Calculated properties

RPBE gives Hf diffusion along the (10-11)[1-210] symmetric tilt grain boundary in hcp Ru (remark: the same calculation in r2SCAN missed its lab check) an excess energy of Hf on a substitutional site over the most favorable Hf configuration there of 0.00 eV and an energy difference between the substitutional Hf–vacancy pair on Ru sites and the most stable state of Hf there of 1.58 eV.

RPBE//rev-vdW-DF2 gives the reaction Mo(C6H6)2* → Mo(C6H6)* + C6H6* on Mo/Si-terminated tetragonal MoSi2(110) (remark: DFT didn't follow the whole path; the reactant is unbound in this method, so this means little) a forward barrier E_a,fwd, referenced to the adsorbed reactant of 1.90 eV.

r2SCAN gives an In atom (bonded to 5 O; 3.39 Å from the defect) at an O vacancy holding one H (charge -1; as H on metal; the missing O was bonded to 3 In; nearest metals In at 1.7 Å, In at 1.9 Å, In at 2.2 Å, In at 3.3 Å and In at 3.7 Å) in non-crystalline In2O3 (remark: such values missed their lab check, which had only other elements; a learned potential made the glass; the structure isn't a minimum in HSE06; it may ionize in a larger cell; metals trap two of the electrons, and in HSE06 such forms are almost never as stable as charge +1; the sign means little, as η is near 1) a ¹¹⁵In NMR quadrupolar coupling parameter C_Q of -77 MHz and an EFG tensor asymmetry of 0.93.

ωB97X-D3(BJ) predicts that the encounter complex of Rh(CH2CHCH2)(CO) and H2S en route to the oxidative-addition product RhH(CH2CHCH2)(SH)(CO) in the gas phase (calculated as a singlet) has an entropy difference ΔS vs. free reactants (298 K, 1 bar) of -148.4 J/(mol K) and a Hirshfeld partial charge summed over the first reactant's atoms of -0.16 e.

a mean-field microkinetic model on optB88-vdW//rev-vdW-DF2 (worse than guessing on published processes) predicts that thermal ALD W on W(110), pulse sequence WOF4 → NH3 → H2 (doses: 10 Pa for 2 s then 100 Pa for 10 s then 100 Pa for 10 s, with 5 s purges) (remark: this model missed its lab check; saturation is unsure, as dense layers rebuild the surface; no growth of W; that may be false, as this functional puts deposition too far uphill) has a net W growth per cycle at 100 °C of 0.00 atoms/nm², a net W growth per cycle at 300 °C of 0.00 atoms/nm² and a net W growth per cycle at 400 °C of 0.011 atoms/nm².

r2SCAN on HSE06 geometries predicts that Na on the In site (Na_In) in zinc-blende InP (F-43m, #216) (charge -1, spin 1/2, about C3v symmetry, nucleus: In with 4 P at 2.55 to 2.57 Å, 2.56 Å from the atom with the most spin, mean of 3 alike) (remark: the isotropic part lacks core polarization; in a test radical the isotropic part was over 25% off the all-electron value) has a ¹¹⁵In isotropic hyperfine constant of -83.4 MHz and an axial component of the ¹¹⁵In hyperfine tensor, (A∥ − a_iso)/2 of -3.51 MHz.

LDA predicts that polar orthorhombic Hf0.5Zr0.5O2 (space group 29) with cation-site Ba at 6.25% and compensating O vacancies on 3.12% of the O sublattice ((001) film, biaxial strain ε = -2%, one Hf15Zr15Ba2O62 quasirandom cell, lowest-lying unconstrained +P to −P path found, 32 f.u.) (remark: not checked against measurements; the path passes a structure below both polar states) has a polarization reversal barrier of 11.8 meV per formula unit.

HSE06 gives oxygen vacancy (V_O) close to the interface between amorphous ZrO2 and amorphous SiO2 (a-ZrO2 side, 0.6 Å from interface 2, local coordination 1 Si + 2 Zr) (remark: one site in one model; a metastable level; a nearby site is lower; a lower state of another sort isn't counted; includes a wider rearrangement of the stack; this method missed its lab check; includes rebonding) a vertical defect level above the valence band edge of amorphous ZrO2, charge state +1 to 0 of 4.60 eV, a Franck-Condon shift in the final state of the +1 → 0 charge transition of 2.03 eV, a vertical defect level above the valence band edge of amorphous ZrO2, charge state 0 to +1 of 0.96 eV, a Franck-Condon shift in the final state of the 0 → +1 charge transition of 1.61 eV and a mass-weighted displacement ΔQ between charge states +1 and 0 of 26.2 amu^½ Å.